Computed values

At the transition-state theory on rev-vdW-DF2//r2SCAN+rVV10 level, the reaction Cl* + SiHCl3 → H* + SiCl4 on chlorine-passivated Si₀.₅Ge₀.₅(100)-(2×1) surface with a single Cl on every dimer atom (supercell area 1.22 nm², p_gas = 10 Pa) (remark: this method missed its lab check on sticking probabilities; one random arrangement of the alloy) shows a Arrhenius activation energy of the reaction from the adsorbed state (250 °C) of 1.62 eV, a log10 of the rate constant of the reaction from the adsorbed state in s⁻¹ (250 °C) of -4.0, a log10 of the reverse rate constant in s⁻¹ (250 °C) of -5.6 and a log10 of the reaction probability per collision (250 °C) of -18.6.
According to DD-r2SCAN, N_{Al} in wurtzite AlN in P6₃mc, No. 186 (most favourable atomic arrangement for each defect charge) (remark: not checked against measurements) has a relaxation volume (charge 0) of -6.0 Å³, a slope of the formation energy with tensile biaxial strain in the (001) plane (charge 0) of 65 meV/%, a slope of the formation energy with tensile strain under uniaxial stress along [100] (charge 0, minimum over orientations) of -26 meV/% and a slope of the formation energy with tensile strain under uniaxial stress along [100] (charge 0, maximum over orientations) of 122 meV/%.
At the r2SCAN + one-dimensional multiphonon theory with HSE06 coupling level, Co_{Si} in c-Si (total spin moment of 1 μB in the 0 charge state and 2 μB in the -1 charge state) (remark: may be a broken-symmetry spin state; the carrier changes its orbital on the way; from an extrapolated curve; other routes probably dominate; such values missed their lab check badly, and real capture can be far faster) shows a direct multiphonon capture cross-section at 300 K (electron capture at charge 0) of 6.1e-17 cm².
At the optB88-vdW//r2SCAN+rVV10 level, the reaction O-H* + HfCl4 → O-HfCl3* + HCl at a full inhibitor layer of ethanol (bound by EtOH + OH* → C2H5O* + H2O; 4.1 per nm²), less one molecule per cell, on amorphous TiO2 with 4.1 OH per nm² (1.46 nm² cell) (remark: not checked against measurements; from a constrained structure, not a true saddle; one patch of a glass that a learned potential made; the products lie above the transition state) shows a transition-state energy (relative to the separated reactants) of -1.21 eV and a shift of the transition-state energy by the inhibitor (inhibited less uninhibited surface, each at its best site) of 0.17 eV.
At the r²SCAN level, a freestanding (110) thin film (t = 1.21 nm) of Ni-Al compound NiAl in Pm3̄m, No. 221 (6 atomic planes, ordered array of 8.6 O adatoms per nm² on the upper surface, at 300 K, current flow in the [11̄0] direction) (remark: not checked against measurements) shows a ballistic conductance per width of 7.65 G₀/nm, a ballistic conductance per cross-sectional area of 0.488 ×10¹⁵ S/m², a ratio to the bulk's ballistic conductance per area of 0.475, a ratio to the bulk's conductivity (at the same constant relaxation time) of 0.318 and a ratio to the clean film's ballistic conductance (along the same crystal direction) of 0.558.
At the r2SCAN-D4/SMD//B3LYP-D4 with no outer waters and a literature proton hydration energy level, the ionization of the monoanion [Si(H₂SiO₄)(OH)₃]⁻ to the dianion [SiO(H₂SiO₄)(OH)₂]²⁻ and H⁺ in aqueous media (ligand, in any protonation state: silicate) (remark: the same calculation in ωB97M-V/SMD missed its lab check; the method's mean absolute error on like measurements is 4.0 log units) shows a pKa at 25 °C of 16.8.
At the GGA-PBEsol level, the Ru_Si substitutional defect at the (110) twin boundary of MnP-type NiSi (GB solute coverage = 1.47 atoms nm⁻²) (remark: not checked against measurements) shows a segregation energy from the same sort of site in bulk NiSi (negative if bound) (most stable site) of -1.15 eV.
At the ωB97M-V//ωB97X-D3(BJ) level, gas-phase fragmentation of the GeH₂(SiH₃)⁻ anion to GeH(SiH₃)⁻ and atomic hydrogen (remark: not checked against measurements) shows a dissociation energy at 0 K of 2.96 eV.